Relaxed structures from a DFT study of these cases:
- a bilayer of SnSSe (Se-Sn-S from the bottom) on SnSSe (S-Sn-Se from the bottom) in AbC AcB stacking; sites lettered from the bottom, anions in capitals
- a bilayer of SnSSe (Se-Sn-S from the bottom) on SnSSe (S-Sn-Se from the bottom) midway between AbC AcB and AbC BaC stacking; sites lettered from the bottom, anions in capitals
- a bilayer of SnSSe (Se-Sn-S from the bottom) on SnSSe (S-Sn-Se from the bottom) in AbC CbA stacking; sites lettered from the bottom, anions in capitals
- a bilayer of SnSSe (Se-Sn-S from the bottom) on SnSSe (S-Sn-Se from the bottom) sliding from AbC AcB to AbC BaC stacking; sites lettered from the bottom, anions in capitals
- a bilayer of SnSSe (Se-Sn-S from the bottom) on SnSSe (S-Sn-Se from the bottom) with its upper layer shifted 1/6 of the cell's long diagonal from AbC CbA stacking; sites lettered from the bottom, anions in capitals
- a bilayer of SnSSe (Se-Sn-S from the bottom) on SnSSe (S-Sn-Se from the bottom) with its upper layer shifted 5/12 of the cell's long diagonal from AbC CbA stacking; sites lettered from the bottom, anions in capitals

They can include metastable forms, forms that only their symmetry keeps from distorting, and reference structures, such as a clean host or a free molecule. Many lattices were held, and may come from another functional.

A free-standing sheet (2 S, 2 Se and 2 Sn atoms), relaxed in r2SCAN+rVV10:
6
Lattice="3.2357 -1.8681 0 3.2357 1.8681 0 0 0 24" pbc="T T F"
S 0 0 6.998
Sn 2.157 0 8.445
Se 4.314 0 10.047
Se 4.314 0 13.953
Sn 2.157 0 15.555
S 0 0 17.002

A free-standing sheet (2 S, 2 Se and 2 Sn atoms), relaxed in r2SCAN+rVV10 with the layers' lateral shift held:
6
Lattice="3.2357 -1.8681 0 3.2357 1.8681 0 0 0 24" pbc="T T F"
S 0.007 0 7.148
Sn 2.16 0 8.595
Se 4.304 0 10.197
Se 5.401 0 13.803
Sn 3.233 0 15.405
S 1.073 0 16.852

A free-standing sheet (2 S, 2 Se and 2 Sn atoms), relaxed in r2SCAN+rVV10:
6
Lattice="3.2357 -1.8681 0 3.2357 1.8681 0 0 0 24" pbc="T T F"
S 0 0 7.361
Sn 2.157 0 8.809
Se 4.314 0 10.411
Se 0 0 13.589
Sn 4.314 0 15.192
S 2.157 0 16.638

A free-standing sheet (2 S, 2 Se and 2 Sn atoms), relaxed in r2SCAN+rVV10 with the layers' lateral shift held:
6
Lattice="3.2357 -1.8681 0 3.2357 1.8681 0 0 0 24" pbc="T T F"
S 6.466 0 7.325
Sn 2.155 0 8.773
Se 4.322 0 10.375
Se 0.538 0 13.626
Sn 4.854 0 15.228
S 2.697 0 16.674

A free-standing sheet (2 S, 2 Se and 2 Sn atoms), relaxed in r2SCAN+rVV10 with the layers' lateral shift held:
6
Lattice="3.2357 -1.8681 0 3.2357 1.8681 0 0 0 24" pbc="T T F"
S 6.468 0 7.299
Sn 2.156 0 8.746
Se 4.318 0 10.348
Se 1.083 0 13.652
Sn 5.392 0 15.254
S 3.233 0 16.701

A free-standing sheet (2 S, 2 Se and 2 Sn atoms), relaxed in rev-vdW-DF2:
6
Lattice="3.2545 -1.879 0 3.2545 1.879 0 0 0 24" pbc="T T F"
S 0 0 7.001
Sn 2.17 0 8.469
Se 4.339 0 10.095
Se 4.339 0 13.905
Sn 2.17 0 15.531
S 0 0 16.999

A free-standing sheet (2 S, 2 Se and 2 Sn atoms), relaxed in rev-vdW-DF2 with the layers' lateral shift held:
6
Lattice="3.2545 -1.879 0 3.2545 1.879 0 0 0 24" pbc="T T F"
S 0.01 0 7.163
Sn 2.174 0 8.63
Se 4.324 0 10.258
Se 5.436 0 13.743
Sn 3.25 0 15.37
S 1.077 0 16.837

A free-standing sheet (2 S, 2 Se and 2 Sn atoms), relaxed in rev-vdW-DF2:
6
Lattice="3.2545 -1.879 0 3.2545 1.879 0 0 0 24" pbc="T T F"
S 0 0 7.406
Sn 2.17 0 8.874
Se 4.339 0 10.504
Se 0 0 13.496
Sn 4.339 0 15.127
S 2.17 0 16.592

A free-standing sheet (2 S, 2 Se and 2 Sn atoms), relaxed in rev-vdW-DF2 with the layers' lateral shift held:
6
Lattice="3.2545 -1.879 0 3.2545 1.879 0 0 0 24" pbc="T T F"
S 6.5 0 7.364
Sn 2.166 0 8.831
Se 4.352 0 10.461
Se 0.541 0 13.54
Sn 4.883 0 15.169
S 2.713 0 16.635

A free-standing sheet (2 S, 2 Se and 2 Sn atoms), relaxed in rev-vdW-DF2 with the layers' lateral shift held:
6
Lattice="3.2545 -1.879 0 3.2545 1.879 0 0 0 24" pbc="T T F"
S 6.504 0 7.33
Sn 2.168 0 8.797
Se 4.346 0 10.426
Se 1.092 0 13.574
Sn 5.423 0 15.203
S 3.249 0 16.67

A free-standing sheet (2 S, 2 Se and 2 Sn atoms), relaxed in optB86b-vdW:
6
Lattice="3.2483 -1.8754 0 3.2483 1.8754 0 0 0 24" pbc="T T F"
S 0 0 7.003
Sn 2.166 0 8.471
Se 4.331 0 10.097
Se 4.331 0 13.903
Sn 2.166 0 15.529
S 0 0 16.997

A free-standing sheet (2 S, 2 Se and 2 Sn atoms), relaxed in optB86b-vdW with the layers' lateral shift held:
6
Lattice="3.2483 -1.8754 0 3.2483 1.8754 0 0 0 24" pbc="T T F"
S 0.01 0 7.161
Sn 2.17 0 8.629
Se 4.316 0 10.257
Se 5.425 0 13.744
Sn 3.244 0 15.371
S 1.075 0 16.839

A free-standing sheet (2 S, 2 Se and 2 Sn atoms), relaxed in optB86b-vdW:
6
Lattice="3.2483 -1.8754 0 3.2483 1.8754 0 0 0 24" pbc="T T F"
S 0 0 7.399
Sn 2.166 0 8.868
Se 4.331 0 10.497
Se 0 0 13.503
Sn 4.331 0 15.133
S 2.166 0 16.599

A free-standing sheet (2 S, 2 Se and 2 Sn atoms), relaxed in optB86b-vdW with the layers' lateral shift held:
6
Lattice="3.2483 -1.8754 0 3.2483 1.8754 0 0 0 24" pbc="T T F"
S 6.488 0 7.359
Sn 2.162 0 8.827
Se 4.343 0 10.457
Se 0.54 0 13.544
Sn 4.874 0 15.173
S 2.707 0 16.64

A free-standing sheet (2 S, 2 Se and 2 Sn atoms), relaxed in optB86b-vdW with the layers' lateral shift held:
6
Lattice="3.2483 -1.8754 0 3.2483 1.8754 0 0 0 24" pbc="T T F"
S 6.491 0 7.324
Sn 2.164 0 8.792
Se 4.338 0 10.421
Se 1.09 0 13.579
Sn 5.412 0 15.208
S 3.243 0 16.676

A free-standing sheet (2 S, 2 Se and 2 Sn atoms), relaxed in LDA:
6
Lattice="3.2009 -1.848 0 3.2009 1.848 0 0 0 24" pbc="T T F"
S 0 0 7.069
Sn 2.134 0 8.52
Se 4.268 0 10.125
Se 4.268 0 13.875
Sn 2.134 0 15.48
S 0 0 16.931

A free-standing sheet (2 S, 2 Se and 2 Sn atoms), relaxed in LDA with the layers' lateral shift held:
6
Lattice="3.2009 -1.848 0 3.2009 1.848 0 0 0 24" pbc="T T F"
S 0.009 0 7.245
Sn 2.138 0 8.696
Se 4.255 0 10.303
Se 5.344 0 13.698
Sn 3.197 0 15.304
S 1.061 0 16.754

A free-standing sheet (2 S, 2 Se and 2 Sn atoms), relaxed in LDA:
6
Lattice="3.2009 -1.848 0 3.2009 1.848 0 0 0 24" pbc="T T F"
S 0 0 7.526
Sn 2.134 0 8.977
Se 4.268 0 10.589
Se 0 0 13.411
Sn 4.268 0 15.025
S 2.134 0 16.473

A free-standing sheet (2 S, 2 Se and 2 Sn atoms), relaxed in LDA with the layers' lateral shift held:
6
Lattice="3.2009 -1.848 0 3.2009 1.848 0 0 0 24" pbc="T T F"
S 6.392 0 7.48
Sn 2.13 0 8.931
Se 4.281 0 10.543
Se 0.532 0 13.458
Sn 4.802 0 15.07
S 2.667 0 16.518

A free-standing sheet (2 S, 2 Se and 2 Sn atoms), relaxed in LDA with the layers' lateral shift held:
6
Lattice="3.2009 -1.848 0 3.2009 1.848 0 0 0 24" pbc="T T F"
S 6.395 0 7.44
Sn 2.132 0 8.89
Se 4.276 0 10.501
Se 1.075 0 13.499
Sn 5.333 0 15.11
S 3.195 0 16.56

A free-standing sheet (2 S, 2 Se and 2 Sn atoms), relaxed in r2SCAN+rVV10 with the layers' lateral shift held:
6
Lattice="3.2357 -1.8681 0 3.2357 1.8681 0 0 0 24" pbc="T T F"
S 3.234 1.861 7.239
Sn 2.156 -0.004 8.686
Se 4.317 0.011 10.288
Se 1.081 0.456 13.712
Sn 5.392 0.471 15.314
S 3.234 0.474 16.761
